According to r²SCAN+rVV10, the reaction O-H* + Mn(iPr-amd)2 → O-Mn(iPr-amd)* + HiPr-amd (Mn(iPr-amd)2 = bis(N,N'-diisopropylacetamidinato)manganese) on methylated amorphous SiO2 (a model of SiOCH), with 2.8 Si-CH3 and 1.4 OH per nm² (1.45 nm² cell) (remark: one patch of a glass that a learned potential made; the slab may have a lower form) has a length of the new Mn-O bond in the product of 1.87 Å.